Compound, Space group, Functional, Net moment [μB/atom]
SrPtAs2O5, P21/c, DFT-r2SCAN, 0.00
Mn2W2O9, Pmmn, DFT-r2SCAN, 0.00
Li4Fe3CoAs4, Pban, DFT-r2SCAN, 0.00
GeSeS3, C222_1, r2SCAN+rVV10, 0.00
Ti2SnO5, P-1, r2SCAN+rVV10, 0.00
chromic fluoride (CrF3), I4/mcm, r2SCAN+U, 0.00
Wadsley–Roth Nb9VO25, -, r2SCAN+rVV10, 0.00
MgRu2Te5, P2_1/c, r2SCAN+rVV10, 0.00
Cu2AgP2, P1, r2SCAN+rVV10, 0.00
InTi2RuO5, Cmcm, r2SCAN+U, 0.02
Cu9GeV3Se12, Cmm2, DFT-r2SCAN, 0.00
Bi4OTe3IF3, P3m1, r2SCAN+rVV10, 0.00